| Crystal | Space group | Functional | Energy above the rivals' mixture by the RPA [meV per atom] |
|---|---|---|---|
| Mo5C2 | C2/c | the RPA on the rivals' mixture (on r2SCAN's orbitals) | 44 |
| LaSc2Si4 | Immm | the RPA on the rivals' mixture (on r2SCAN's orbitals) | 25 |
| C49 hafnium disilicide | - | the RPA on the rivals' mixture (on r2SCAN's orbitals) | 15 |
| Ba4Nb3O10 | I4/mmm | the RPA on the rivals' mixture (on r2SCAN's orbitals) | -1 |
| K3Ta(O2)4 (potassium tetraperoxotantalate) | I-42m | the RPA on the rivals' mixture (on r2SCAN's orbitals) | 65 |